PdAu(10-10) surface (R-3m, rhombohedral), 4.9 Å slab by revPBE (remark: doubtful) → near-Fermi-level density of states (DOS, window half-width ≈ 0.2 eV) 0.896 states/eV per atom
MnSe(001) surface (Fm-3m, cubic), 10.2 Å slab by PBE → near-Fermi-level density of states (DOS, window half-width ≈ 0.2 eV) 0.742 states/eV per atom, spin polarization near the Fermi level -19.82 %, largest atomic spin magnetic moment 3.848 μ_B
Nb2WCN2 (Amm2, orthorhombic) by PBEsol → near-Fermi-level density of states (DOS, window half-width ≈ 0.2 eV) 0.180 states/eV per atom, shear modulus (VRH average) 231.4 GPa, E_VRH 568.6 GPa
VSi2, thin film exposing the (001) face, approximately 10 Å thick, with Nb on the outermost V sites by RPBE → near-Fermi-level density of states (DOS, window half-width ≈ 0.2 eV) 0.634 states/eV per atom
CoNiSi4(11-20) surface (R-3m, rhombohedral), 5.7 Å slab by PBEsol (remark: doubtful) → near-Fermi-level density of states (DOS, window half-width ≈ 0.2 eV) 0.593 states/eV per atom
Ti2HfCN2(010) surface (Imm2, orthorhombic), 4.3 Å slab by PBEsol → near-Fermi-level density of states (DOS, window half-width ≈ 0.2 eV) 0.453 states/eV per atom
Ni3Ti-type HfPd3(0001) surface, 11.6 Å slab by r2SCAN (remark: doubtful) → near-Fermi-level density of states (DOS, window half-width ≈ 0.2 eV) 0.207 states/eV per atom
RuNi, thin film exposing the (100) face, ~8 Å thick ({111} of the parent cubic lattice), outermost Ni replaced by Co by PBEsol → near-Fermi-level density of states (DOS, window half-width ≈ 0.2 eV) 1.407 states/eV per atom, spin polarization near the Fermi level -22.80 %, largest atomic spin magnetic moment 1.548 μ_B
Pd2Au3, thin film exposing the (100) face, ~8 Å thick ({211} of the parent cubic lattice), outermost Pd replaced by Pt by PBEsol (remark: doubtful) → near-Fermi-level density of states (DOS, window half-width ≈ 0.2 eV) 0.725 states/eV per atom
3R-TaS2 (R3m, rhombohedral), 2D sheet, number of layers: 1 by LDA → near-Fermi-level density of states (DOS, window half-width ≈ 0.2 eV) 0.760 states/eV per atom
δ′-NbN (P63/mmc), (10-10) surface, 12.8 Å film by LDA → near-Fermi-level density of states (DOS, window half-width ≈ 0.2 eV) 0.452 states/eV per atom
PtAu3 (C2/m) by PBEsol → near-Fermi-level density of states (DOS, window half-width ≈ 0.2 eV) 0.403 states/eV per atom, mean carrier speed at the Fermi energy 7.529 10⁵ m/s
CoAl6(001) surface (C2/m, monoclinic), 6.3 Å slab by PBEsol → near-Fermi-level density of states (DOS, window half-width ≈ 0.2 eV) 0.526 states/eV per atom
Cu2ZrP2 (P-3m1) by RPBE → near-Fermi-level density of states (DOS, window half-width ≈ 0.2 eV) 0.140 states/eV per atom
Fe5Ni(010) surface (Cmmm, orthorhombic), 18.1 Å slab by PBE → near-Fermi-level density of states (DOS, window half-width ≈ 0.2 eV) 1.013 states/eV per atom, spin polarization near the Fermi level -53.91 %, largest atomic spin magnetic moment 2.767 μ_B
Si2CGe(11-20) surface (P3m1, trigonal), 8.7 Å slab by PBE (remark: doubtful) → near-Fermi-level density of states (DOS, window half-width ≈ 0.2 eV) 0.153 states/eV per atom
hcp Ag(0001) surface (P6_3/mmc, hexagonal), 7.1 Å slab by r²SCAN+D3(BJ) → near-Fermi-level density of states (DOS, window half-width ≈ 0.2 eV) 0.283 states/eV per atom
rhombohedral Bi (R-3m, rhombohedral) by r2SCAN (remark: doubtful) → near-Fermi-level density of states (DOS, window half-width ≈ 0.2 eV) 0.050 states/eV per atom
Mo2CoNi (Pmmm), (110) surface, 8.6 Å film by PBEsol → near-Fermi-level density of states (DOS, window half-width ≈ 0.2 eV) 1.038 states/eV per atom
Sb, (0001) film, about 15 Å thick, with As for the outermost Sb by PBEsol → near-Fermi-level density of states (DOS, window half-width ≈ 0.2 eV) 0.170 states/eV per atom
Nb4CoSi(101) surface (P4/mcc, tetragonal), 5.8 Å slab by PBEsol → near-Fermi-level density of states (DOS, window half-width ≈ 0.2 eV) 1.123 states/eV per atom
TiNiGe2, thin film exposing the (110) face, ~10 Å thick, indexed on the ordered crystal's axes, outermost Ni replaced by Ir by PBE → near-Fermi-level density of states (DOS, window half-width ≈ 0.2 eV) 0.640 states/eV per atom
Ga2Se2Te (R-3m), sheet, 2 layers by optB88-vdW → near-Fermi-level density of states (DOS, window half-width ≈ 0.2 eV) 0.283 states/eV per atom
HfCd(110) surface (P4/nmm, tetragonal), 4.3 Å slab by PBE → near-Fermi-level density of states (DOS, window half-width ≈ 0.2 eV) 0.942 states/eV per atom